crystal & case & functional & remark & dissociation energy at 0 K [eV] \\
\hline
the gas-phase dissociation GaCl2(dmae)⁺ → GaCl(dmae)⁺ + Cl & dmae: 2-dimethylaminoethoxo & ωB97M-V//ωB97X-D3(BJ) & not checked against measurements & 1.60 \\